First-principles data

Formula, Space group, Case, Method, Volume [Å³/atom]
Ru34AlO2, P3m1, -, r2SCAN meta-GGA, 13.3
Th4AuAs3, I4/mmm, -, r2SCAN+rVV10, 27.3
beryllium diphosphide (BeP2), "Pna2_1, orthorhombic", -, r2SCAN+rVV10, 16.3
Ba5Fe8Ru2As10, "I4/m, tetragonal", without spin polarization, r2SCAN meta-GGA, 19.9
La3NiO4, "P-3m1, trigonal", -, r2SCAN meta-GGA, 16.6
La2PdIrO6, "Pbca, orthorhombic", -, r2SCAN meta-GGA, 14.0
YScZrO5, "Cmc2_1, orthorhombic", -, r2SCAN meta-GGA, 14.6
Be4In3AlB4S16, P-4, -, r2SCAN meta-GGA, 17.5
VSI, "C2/m, monoclinic", -, r2SCAN+rVV10, 24.5
Zr2GeN4, "P2_12_12_1, orthorhombic", -, r2SCAN meta-GGA, 12.8
SrFeSi2O6, "C222_1, orthorhombic", -, r2SCAN+U, 14.0
AuCrF3, "P1, triclinic", -, r2SCAN+U, 13.1